Simulation summary

formula, case, method, remark, "decadic logarithm of the rate per available site in 1/s, from the gas phase over the barrier, at 1 Torr and 400 °C", "decadic logarithm of the rate per available site in 1/s, from the gas phase over the barrier, at 1 Torr and 600 °C", "decadic logarithm of the rate per available site in 1/s, from the gas phase over the barrier, at 1 Torr and 800 °C", "decadic logarithm of the rate per available site in 1/s, from the gas phase over the barrier, at 1 Torr and 1000 °C", log10 k_ads→TS (k in s⁻¹) at 400 °C, log10 k_ads→TS (k in s⁻¹) at 600 °C
clean Si(001)-2×1 treated in a periodic cell of four dimers, "reaction AsH3(g) → AsH2* + H* (dissociative adsorption) at the two atoms of one dimer (bare Si and bare Si), in-plane supercell area 1.18 nm²", transition-state theory on RPBE//r2SCAN+rVV10, r2SCAN+rVV10 missed its lab check on barriers, 1.2, 1.5, 1.8, 2.0, 9.1, 9.9